First-principles data

When Ti substituted for Si at the coincidence heterointerface between (110)-oriented tetragonal MoSi₂ and (0001)-oriented β-Si₃N₄ (Γ = 1/0.53 atoms/nm², 3:1 interface supercell, twisted by 29.9°, Si₃N₄ lattice strained 3.1% and 2.8%) is calculated with r²SCAN (remark: not checked against measurements; an idealized interface, with no sites tried inside the Si3N4; may not be fully relaxed; the fracture surfaces are metastable), the ΔEFS of a substitutional solute, bulk MoSi₂ site to MoSi₂ fracture surface (negative if bound) is -1.20 eV. When a shorted capacitor of polar (Pca21) Hf0.5Zr0.5O2 (001) between Ti-ended TiN(111) electrodes (8 cation planes thick, ordered alloy, rock-salt TiN strained to fit the film, abrupt single-domain model, polarization counted from cubic fluorite, with Ta in place of all the outermost cations and 1/2 O added for each outermost cation at its top interface, at the top electrode) is calculated with spin-polarized r2SCAN+rVV10 on geometries relaxed without spin (remark: the same calculation in r2SCAN+rVV10 missed its lab check; includes any change in the interface's bonding), the switching-induced shift of the electron injection barrier (P away from minus toward the electrode) is 0.14 eV. When the aqueous oxidation of the Si-Si bond of SiH(OSiH3)(SiH3)-SiH3 (a cluster model of silicon's native oxide) by H2O2 with F⁻ (stepwise oxidation mechanism, with 3 additional explicit waters, etchant as a preformed complex at 1 M) is calculated with ωB97M-V/C-PCM//B3LYP-D4 (remark: this method missed its lab check; the change with temperature is unreliable), the log10(k_Eyring/s⁻¹) per bond at 80 °C with 1 mol/L pre-associated etchant is 0.7. When an O atom (bonded to 2 Ga and 1 Zn; 3.51 Å from the defect) at interstitial H (charge -1; as a hydroxyl; nearest metals Zn at 2.3 Å, Zn at 2.4 Å, Ga at 2.6 Å, Zn at 2.9 Å and Ga at 2.9 Å) in amorphous Ga-Zn-O with Ga:Zn = 1:1 is calculated with r²SCAN (remark: not checked against measurements; a learned potential made the glass; metals trap two of the electrons; includes a lasting rearrangement of the glass; without the cell's charged background, about 0.2 eV higher per unit of positive charge; with the core hole its sign may differ), the initial-state O 1s core-level binding energy shift relative to the O average in the defect-free film is -0.46 eV and the ΔEB(O 1s, initial state) with respect to the same site in the defect-free cell is 0.00 eV. When iridium on the titanium site (IrTi) in antiferrodistortive TiSrO₃ (total magnetic moment 3 μB for q = +2 and 2 μB for q = +1) is calculated with DD-r2SCAN (remark: depends on the cell's size; may include a distortion of the host itself; such values missed their lab check), the vertical PL energy, conduction band electron captured by the defect at q = +2 is 1.37 eV, the vertical defect-to-conduction-band transition energy, initial charge +1 is 3.13 eV, the vertical transition energy for radiative hole capture, initial charge state +1 is 0.62 eV and the vertical valence-band-to-defect transition energy, initial charge +2 is 2.38 eV. When substitutional Re on the Ru site in amorphous Ru₃₇Ta₃₇N₂₆ (arithmetic mean over sites) is calculated with r²SCAN (remark: not checked against measurements; a learned potential made the glass; only 2 sites gave a value; sites were chosen for an easy hop of the host's atom), the Em into a neighbouring V_Ru is 1.50 eV. When the NH₃-facilitated reaction of water with SiH₂(OH)-SiH₃ (a silicon cluster model) that breaks the Si–Si bond in aqueous solution (3 additional explicit water molecules, 1 M etchant, associative mechanism) is calculated with ωB97M-V/SMD//B3LYP-D4 (remark: this method missed its lab check; the change with temperature is unreliable), the ΔG‡ at 80 °C (maximum rise in G from the reactants or any prior minimum) is 63.3 kJ/mol and the log10 of the pseudo-first-order Eyring rate constant per bond in s⁻¹ at 80 °C and 1 mol/L etchant is 3.5. We ran r²SCAN on argon hopping between interstitial positions in rhombohedral AlLaO₃ (path: the lowest for long-range travel, charge 0) (remark: rough, as the host's stress is far from linear; a rival form or path lies close; not checked against measurements) and found that its Em(ΔV/V0 = -1.5%, hydrostatic strain) is 1.070 eV and its Em(ΔV/V0 = +1.5%, hydrostatic strain) is 0.928 eV. We ran r2SCAN + harmonic transition-state theory on an added nitrogen atom in amorphous Ti₃₅Si₂₂N₄₃ (ensemble average over cells, tunneling effects ignored) (remark: not checked against measurements; a most stable site has a host atom moved to another place, and a lower one may have been missed; exchange with the host's own atoms wasn't searched, and may be easier; for H in metallic glasses such barriers are mostly above the measured ones; a learned potential made the glass; may be off by several orders of magnitude) and found that its log₁₀ D (D in m²/s) at 25 °C is -49.0, its log₁₀ D (D in m²/s) at 100 °C is -40.5 and its log₁₀ D (D in m²/s) at 400 °C is -25.3. We ran RPBE//rev-vdW-DF2 on the reaction dmap* → CH3N(CH3)CH2C(CH3)O* + H* on Al/Cu-terminated θ-CuAl2(101) (dmap: 1-dimethylamino-2-propoxide) (remark: the barrier may be too low, as DFT didn't follow the whole path) and found that its forward barrier Ea,fwd, referenced to the adsorbed reactant is 1.67 eV. When silicon on the aluminum site neighboring silicon on the aluminum site (SiAl–SiAl) in θ-Al₂O₃ (charge +1, spin 1/2, on the Al site with 4 O at a mean 1.77 Å and the Al site with 4 O at a mean 1.77 Å, about Cs symmetry, nucleus: O with 1 Si at 1.71 Å and 3 Al at 2.00 to 2.06 Å, 1.71 Å from the atom with the most spin, mean of 2 alike) is calculated with DD-PBE0 on HSE06 geometries (remark: this charge is never the stable one), the Fermi contact hyperfine coupling a_iso of ¹⁷O is -64.4 MHz, the ¹⁷O anisotropic hfi parameter (A∥ − a)/2 is -7.39 MHz, the nuclear quadrupole coupling constant of ¹⁷O is -3.43 MHz and the ∫(ρ↑ − ρ↓) dV over the atom's Voronoi cell is 0.057 electrons. We ran r2SCAN+rVV10 on wurtzite ZnO with yttrium substituted on 4.17% of cation sites and a compensating cation-vacancy concentration of 2.08% of cation sites (cell and ions relaxed to zero stress, single Zn₄₅Y₂O₄₈ SQS cell) (remark: this method missed its lab check) and found that its ε∞ perpendicular to c is 4.29 and its εzz^∞ (z ∥ c) is 4.35. When polar orthorhombic (Pca21) ZrO₂ with N on 3.12% of the anion sites and compensating vacancies on 1.56% of the O sites (lattice-matched to the (001) plane of the polar phase at -2% biaxial strain, in its own lowest-energy orientation, Zr₃₂O₆₁N₂ supercell) is calculated with r2SCAN+rVV10 (remark: not checked against measurements), the shortest edge length of the pseudo-cubic unit cell is 4.963 angstrom, the intermediate-length cell edge in the pseudocubic setting is 5.161 angstrom and the largest pseudocubic lattice parameter is 5.292 angstrom. We ran LAK on r2SCAN geometries on an In atom (neighbours O at 2.13, 2.14, 2.15 and 2.20 Å; nearest metal Zn at 2.98 Å; 2.73 Å from the defect) with the most spin in its sphere at an O vacancy holding one H (charge 0; as H on metal; the missing O was bonded to 1 In and 3 Zn; nearest metals Zn at 1.9 Å, Zn at 2.2 Å, Zn at 2.2 Å, In at 2.7 Å and Zn at 3.1 Å) in amorphous In-Zn oxide (In:Zn = 1:5) (remark: not checked against measurements; a learned potential made the glass; it may ionize in a larger cell; the isotropic part lacks core polarization; this form is never the stable one in HSE06) and found that its Fermi contact term for ¹¹⁵In is 2380 MHz, its ¹¹⁵In hyperfine coupling tensor principal component (smallest in magnitude) is 2307 MHz, its principal hyperfine parameter Aii of ¹¹⁵In (second largest in magnitude) is 2310 MHz and its ¹¹⁵In A-tensor principal value (largest by absolute value) is 2524 MHz. We ran r2SCAN with a full core hole on an O atom (neighbours Zn at 1.93 Å (which has 4 O), Zn at 1.98 Å (4 O), Zn at 1.99 Å (4 O), Zn at 2.00 Å (4 O)) in amorphous In-Ga-Zn oxide (In:Ga:Zn = 1:3:2) (defect-free, quenched sample 7, 1 eV broadening, energy scale calibrated to ZnO's measured peak) (remark: not checked against measurements; a learned potential made the glass) and found that its peak absorption cross section at the oxygen K edge (1st peak out of 3) is 0.97 Mb, its peak absorption cross section at the oxygen K edge (2nd peak out of 3) is 1.29 Mb and its O K-edge XANES peak cross-section (peak 3 of 3) is 0.39 Mb. We ran ωB97M-V/C-PCM//B3LYP-D4 on Si-O bond breaking in Si(OH)₃-OSi(CH₃)₃ by acid hydrolysis with aqueous H₃O⁺, as a cluster model of a silylated oxide or low-k film (3 additional explicit water molecules, 1 M etchant, associative mechanism) (remark: this method missed its lab check; probably too high, as the hydronium must stay beside the bond) and found that its Gibbs free energy of association of the separated reactants into the reactant complex at 25 °C is 35.5 kJ/mol, its Gibbs free energy of the intermediate (adduct) relative to the separated reactants at 25 °C is 85.1 kJ/mol, its ΔG(TS2, Si–O cleavage + H transfer) vs. separated reactants at 25 °C is 89.6 kJ/mol and its free energy of the product complex with respect to the isolated reactants at 25 °C is 51.7 kJ/mol. We ran PBEsol on HSE06 geometries on Pd on Ti's site in rutile TiO2 (P42/mnm) (charge -2, spin 1, about D2h symmetry, nucleus: Ti with 6 O at 1.86 to 2.03 Å, 3.53 Å from the atom with the most spin, mean of 4 alike) and found that its ∫(ρ↑ − ρ↓) dV over the atom's Voronoi cell is 0.037 electrons. We ran r²SCAN on Sn on Sb's site in zinc-blende GaSb (F-43m) (charge -1) and found that its on-site IFC of Sn (isotropic) is 10.1 eV/Å². We ran HSE06 on r2SCAN geometries on a recoiling O atom in ZnGaInO₄ (layered Ga/Zn-ordered phase, b < a < c, coordinated to 1 Ga + 3 In, 182 atoms, T = 0 K, direction [-1 0.49 -0.37] at 60° to the closest bond, passing 0.8 Å from the Zn atom 3.7 Å along the path, one run at 20.6 eV recoil) (remark: not checked against measurements; may depend on the k-points and the cell's size) and found that its stored defect energy after relaxation is 6.23 eV. When a single S adatom on bare tetragonal W2N(001), of the β-Mo2N type is calculated with transition-state theory on rev-vdW-DF2 (remark: the same calculation in r2SCAN+rVV10 missed its lab check on barriers; the surface is metastable, as it has a lower form), the hopping rate per path in the easiest direction at 25 °C is 3.4e-10 s⁻¹, the hopping rate per path in the easiest direction at 100 °C is 9e-06 s⁻¹, the hopping rate per path in the easiest direction at 250 °C is 0.97 s⁻¹ and the hopping rate per path in the easiest direction at 400 °C is 590 s⁻¹. We ran GGA-PBEsol on carbon hopping between interstitial positions in zinc-blende InP (path: the lowest for long-range travel, charge +2) (remark: a rival form or path lies close; the same calculation in r2SCAN missed its lab check) and found that its volume of migration, defined as +∂Em/∂p is -0.5 Å3, its minimum ∂Em/∂ε_biax over orientations, (001) plane, tensile strain positive is -42 meV/%, its highest slope of migration energy vs. tensile biaxial strain in the (001) plane among hop orientations is 90 meV/%, its (∂Em/∂ε)_min over orientations, uniaxial stress along [110], tension positive is -42 meV/% and its maximum strain derivative of the migration barrier over orientations, uniaxial stress along [110] (tensile strain positive) is 74 meV/%. We ran B3LYP-D4/C-PCM with 12 explicit outer waters on [Ag(C₂HO₄)(H₂O)₂](aq) (T-shaped, singlet, ligand bound by 1 carboxyl O, protonated at carboxyl O; ligand, in any protonation state: oxalate) and found that its mean Ag–O_carboxyl distance is 2.192 angstrom, its mean Ag–O(aqua) distance is 2.404 angstrom, its total number of HBs donated to the outer solvating waters is 3 and its nHB accepted from outer-shell waters is 5. When lithium on the gallium site neighboring aluminum on the gallium site (LiGa–AlGa) in beta-Ga₂O₃ (C2/m) (charge -1, spin 1/2, on the Ga site with 4 O at a mean 1.84 Å and the Ga site with 6 O at a mean 2.00 Å, about C1 symmetry, nucleus: O with 2 Ga at 1.78 to 1.84 Å and 1 Li at 1.83 Å, 2.94 Å from the atom with the most spin) is calculated with PBEsol on HSE06 geometries, the Fermi contact hyperfine coupling a_iso of ¹⁷O is -5.61 MHz, the ¹⁷O anisotropic hfi parameter (A∥ − a)/2 is -16.1 MHz, the nuclear quadrupole coupling constant of ¹⁷O is -4.98 MHz and the ∫(ρ↑ − ρ↓) dV over the atom's Voronoi cell is 0.107 electrons. When a Ga atom (bonded to 4 O; 3.41 Å from the defect) at an O vacancy holding two H (charge +2; as one H on metal and a hydroxyl; the missing O was bonded to 2 Ga and 1 Zn; nearest metals Ga at 1.8 Å, Ga at 2.1 Å, Zn at 2.5 Å, Ga at 2.9 Å and Ga at 3.1 Å) in amorphous Ga-Zn-O with Ga:Zn = 5:1 is calculated with LAK on r2SCAN geometries (remark: such values missed their lab check; a learned potential made the glass; the sign means little, as η is near 1), the nuclear quadrupole coupling constant C_Q of ⁷¹Ga is -23.0 MHz. We ran r2SCAN ΔSCF on r2SCAN+rVV10 geometries on a surface Hf atom (bonded to 6 O and H; 3.8 Å below the adsorbate-free surface's top heavy atom; one of 2 alike) beside intact adsorbed BH3 on amorphous HfO₂ surface at a coverage of 6.7 OH per nm² (surface concentration Γ = 0.84 nm⁻²) (remark: its lab check passed, but had no case like this; one small patch, and a learned potential made the glass; less sure for a transition metal in a compound) and found that its ΔBE(Hf 4f7/2) vs. the substrate peak is 0.00 eV, its Hf 4f7/2 initial-state shift vs. the substrate line is -0.06 eV and its Hf 4f7/2 core-level shift from the substrate line (final-state part only) is 0.06 eV. When substitutional phosphorus neighboring substitutional bismuth (PGe–BiGe) in diamond-cubic Ge (total magnetic moment 0 μB for q = +2 and 1 μB for q = +1) is calculated with HSE (remark: one charge is never the lowest (negative U); the pair isn't bound at some charges; from an extrapolated curve; such barriers missed their lab check, and real ones can be far lower), the Marcus barrier for electron capture in charge state +2 is 0.12 eV and the ΔEb for h⁺ capture (Marcus), initial charge state +1 is 0.03 eV. We ran LAK on r2SCAN geometries on a Ga atom (bonded to 4 O at 1.83 to 1.89 Å) (the higher in coupling of 2 such) in amorphous In-Ga-O with In:Ga = 1:1 (defect-free quenched configuration #8) (remark: such values missed their lab check; a learned potential made the glass) and found that its nuclear quadrupole coupling constant C_Q of ⁷¹Ga is -14.2 MHz. When an O atom (bonded to 3 In; 3.62 Å from the defect) at two interstitial H from a split H2 (charge 0; as one H on metal and a hydroxyl; the metals nearest to either H are In at 1.8 Å, Zn at 2.3 Å, Zn at 2.4 Å, In at 2.8 Å and In at 2.8 Å) in amorphous In-Zn-O with In:Zn = 5:1 is calculated with LAK on r2SCAN geometries (remark: such values missed their lab check; a learned potential made the glass), the C_Q(¹⁷O) is -3.32 MHz. We ran r2SCAN+rVV10 on the reaction Si-O + HF → Si-F + H-O of one molecule with one Si-O bond in glassy Y₂Si₂O₇ (a single Si–O bond of 1.57 Å picked for a low-lying TS, where the attacked Si has 4 O neighbours and the leaving O has 1 Si and 2 Y, inclined at 125° and 140° to the bond, in the reacted structure) (remark: a learned potential made the glass; other bonds change too; the attacked bond doesn't fully break) and found that its Bader effective charge of the Si being attacked is 3.27 e, its partial charge (Bader) on the leaving O is -1.48 e, its Bader charge of the fluorine from the molecule is -0.86 e and its partial charge (Bader) on the transferred H is 0.64 e. We ran HSE06 on r2SCAN geometries on an O atom (bonded to 2 In and 2 Zn; 3.24 Å from the defect) at an O vacancy (charge +2; the missing O was bonded to 2 In and 2 Zn; nearest metals Zn at 2.3 Å, In at 2.3 Å, In at 2.4 Å, Zn at 2.9 Å and Zn at 3.2 Å) in amorphous mixed oxide of indium, gallium and zinc in the atomic proportions 1:1:2 (remark: such values missed their lab check; a learned potential made the glass; includes a lasting rearrangement of the glass; the sign means little, as η is near 1) and found that its C_Q(¹⁷O) is 2.25 MHz. When the band of the umbrella of CH3 bonded to N (mixed with the antisymmetric deformation of CH3 bonded to N; 2 modes per cell) at the reacting site before the step NMe2* → NMe* + CH3* (earlier: NMe2 is adsorbed alone) on pristine Ru(0001) slab (computational cell 1.0 nm² in area) is calculated with rev-vdW-DF2 (remark: such values missed their lab check in r2SCAN+rVV10), the harmonic vibrational frequency (intensity-weighted average) is 1406 1/cm. We ran rev-vdW-DF2//r2SCAN+rVV10 on the etch step *Si + *NH2 + HBr(g) → *Si-Br + NH3(g) (HBr turning NH2 into NH3; once the site has reacted with 2 HBr) on bare β-Si3N4(0001) (1.50 nm² cell) (remark: not checked against measurements; the surface is metastable, as it has a lower form) and found that its reaction barrier measured from the adsorbed initial state is 0.66 eV, its ΔE‡ measured from the separated reactants is -0.17 eV and its E(TS) − E(adsorbed products) is 1.89 eV.